| Compound | Symmetry | System | Functional | Remark | Result |
|---|---|---|---|---|---|
| HgGeSb₂ | No. 166 | constrained to the InGeSb₂ lattice | r2SCAN | - | average nearest-neighbor distance 2.929 Å; mean distance between the mercury site and the 6 closest atoms 3.054 Å |
| Pt₃K₂Se₄ | No. 69 | - | rSCAN | - | hole effective mass (harmonic mean over directions) 0.691 mₑ |
| ordered InAs₀.₆Sb₀.₄ | No. 160 | - | PET-OMAD-S (machine-learned potential) | - | average volume per atom 30.7 Å³/atom |
| ZnBa | No. 63 | - | LDA | doubtful: it relaxed to a cell whose proportions differ from the given one's by over 8% | intraband plasma frequency ωp (isotropic average) 3.163 eV; directionally averaged resistivity–mean free path product 21.58 10⁻¹⁶ Ω m² |
| SnMgPbS₃ | No. 156 | - | MACE-MPA-0 (machine-learned potential) | - | G_Hill 24.90 GPa; Young's modulus E in the Hill approximation 65.05 GPa; elastic constant C11 80.02 GPa; elastic constant C12 37.35 GPa; elastic constant C13 44.27 GPa; elastic constant C33 94.90 GPa |
| Al₅In₂P₃As₄ | No. 160 | -1.5% uniaxial deformation along [0001] | optB86b-vdW | - | calculated band gap 1.32 eV |
| IrRh | P4/mmm | - | r2SCAN | - | average volume per atom 13.9 Å³/atom |
| ScGeSb | P4/nmm | - | PET-OMat-S (machine-learned potential) | - | G_Hill 44.16 GPa; Young's modulus E in the Hill approximation 109.2 GPa; elastic constant C11 130.1 GPa; elastic constant C12 52.99 GPa; elastic constant C13 29.37 GPa; elastic constant C33 138.3 GPa |
| WZr₃Si₂ | No. 42 | - | PBEsol | - | mean density of states in a window of roughly ±0.2 eV centred on EF 0.590 states/eV per atom; G_Hill 106.4 GPa; Young's modulus E in the Hill approximation 262.5 GPa; intraband plasma frequency ωp (isotropic average) 3.695 eV; directionally averaged resistivity–mean free path product 14.58 10⁻¹⁶ Ω m²; Poisson's ratio (Hill) 0.234 |
| HfPdAgCd | F-43m | - | rMS-RPBEl | - | formation enthalpy -0.33 eV/atom |
| LiYTe2 | P4/mmm | - | PBEsol | - | ΘD (elastic) 240.4 K |
| Al₃GaN₃As | No. 156 | under biaxial strain of -0.8% in the (0001) plane | HSE06 | without LO-TO splitting | top zone-centre optical mode 736 1/cm |
| HfGeS₂ | No. 166 | constrained to the HfSnS₂ lattice | r2SCAN | - | average nearest-neighbor distance 2.628 Å; mean distance between the germanium site and the 2 closest atoms 2.858 Å |
| Ag₂RhTi | No. 139 | - | rev-vdW-DF2 | - | average volume per atom 15.9 Å³/atom |
| MgCaSrTeO₆ | No. 8 | - | r2SCAN | - | calculated band gap 3.73 eV |
| AlTlCu₂Se₂S₂ | No. 1 | - | HSE06 | - | formation enthalpy -0.60 eV/atom |
| Al₃NiRu₂ | No. 164 | at 7.5 GPa | optB88-vdW | - | mean density of states in a window of roughly ±0.2 eV centred on EF 0.228 states/eV per atom |
| H4SnP2F2 | C2/m | - | r²SCAN+D3(BJ) | - | unit cell dimension a 12.28 Å; unit-cell parameter b 3.999 Å; unit-cell parameter c 5.428 Å; mass density 2.880 g/cm3; average nearest-neighbor distance 1.609 Å; cell angle beta (conventional cell) 105.5 degrees |
| ZnInTlSiTe₄ | No. 23 | +0.5% uniaxial deformation along [100] | SevenNet-l3i5 (machine-learned potential) | - | average volume per atom 32.3 Å³/atom |
| MoHf₂N₃ | No. 71 | - | PBEsol+DMFT | - | largest screened d-shell local moment in the paramagnetic phase 0.222 μB; largest equal-time local magnetic moment of any d shell 1.618 μB; m*/m_band 1.172 |
| Li3Ga | Fm-3m | - | HSE06 | - | average volume per atom 16.0 Å³/atom |
| ordered CuIn₀.₅Al₀.₅Te₀.₅Se₁.₅ | No. 1 | - | r²SCAN+D3(BJ) | doubtful: it includes the strain energy of another functional's geometry | formation enthalpy -0.55 eV/atom |
| CdNaCl₃ | No. 221 | - | PBEsol | - | lowest optical phonon frequency at Γ (imaginary shown as negative) -92.44 1/cm |
| Bi₂GeSb₂Te₇ | No. 164 | - | LDA | doubtful: it includes the strain energy of another functional's geometry | formation enthalpy -0.13 eV/atom |